DFT results

hexagonal VB2 (fixed MnB2 cell) was studied in vdW-DF-cx+SOC, where its density of states N(E) averaged over approximately E_F ± 0.4 eV equals 0.357 states/eV per atom.